In3P2As in I-4m2, No. 119 by PBE -> volume 27 Å³/atom
Sn7Se6Te in C2/m, on the lattice of Ge7Se6Te by r²SCAN -> density of states within about 0.4 eV of the Fermi level 0.141 states/eV per atom
Ge3Ga2Te6 in R3m, No. 160 by LDA -> density of states within about 0.4 eV of the Fermi level 0.317 states/eV per atom
CoZrP2 in P4/nmm, No. 129, [001] axis strained uniaxially by +3% by PBE -> mean transverse strain -0.760 %
CdHgSTe in Pmm2, No. 25, ε_biax = +2% in the (001) plane by r²SCAN -> longest distance from Cd to its first shell of neighbours 2.820 Å, strain normal to the (001) plane -2.978 %
Ba2TiSnO6 in P4/mmm, No. 123 by PBE (remark: doubtful: it includes the strain energy of another functional's geometry) -> energy of formation -2.6 eV/atom
HfGeO4 in P2/c by PBEsol -> density 7.205 g/cm³, mean distance to the nearest neighbour 1.913 Å, lattice constant a 5.412 Å, lattice constant b 5.432 Å, lattice constant c 5.621 Å, β of the conventional cell 118.5 °
IrPdGe in P63/mmc, No. 194 by MACE-MPA-0 (machine-learned potential) -> elastic constant C11 216.0 GPa, elastic constant C12 306.6 GPa, elastic constant C13 153.7 GPa, elastic constant C33 349.6 GPa, elastic constant C44 43.36 GPa
TiSi3O8 in I-42d, No. 122, atomic ordering with I-4 symmetry by rigid-ion Morse (force field) -> volume 18 Å³/atom
Hf2VTaSi4 in Pmmm, No. 47 by WC -> density of states within about 0.2 eV of the Fermi level 0.539 states/eV per atom
CoNiTi2O6 in R3, No. 146 by rigid-ion Morse (force field) -> shear modulus (Hill average) 77.57 GPa, Young's modulus (Hill average) 201.3 GPa, elastic constant C11 326.8 GPa, elastic constant C12 129.2 GPa, elastic constant C13 81.08 GPa, elastic constant C33 272.1 GPa
Sn3ZnO4, two-dimensional (2D) nanosheet by HSE06@PBE (remark: doubtful) -> electron affinity 2.5 eV
chalcopyrite ZnSnAs2, pressurized to 1.5 GPa by PET-OMat-S (machine-learned potential) -> lowest optical phonon at the zone centre (negative if imaginary) 54.66 cm⁻¹
Zn3O4 in Fd-3m, No. 227 by r²SCAN (remark: doubtful: it includes the strain energy of another functional's geometry) -> energy of formation -1.1 eV/atom
Ti2NbTa2C5 in R3m, No. 160, [1-100] axis strained uniaxially by -2% by PET-OMat-S (machine-learned potential) -> volume 11 Å³/atom
Pd4GeSi in P-6m2, No. 187 by PET-OMat-S (machine-learned potential) -> elastic constant C11 199.3 GPa, elastic constant C12 217.9 GPa, elastic constant C13 120.6 GPa, elastic constant C33 176.5 GPa, elastic constant C44 45.10 GPa